We ran DD-PBE0 on the point defect C(Si)^{0} (site 5 of 7) in monoclinic TiSi7C8 in Cm, #8 (64-atom cell) and found that its theoretical largest Eg near the Fermi energy is 2.395 eV and its theoretical E_gap (HOMO-LUMO) is 2.395 eV.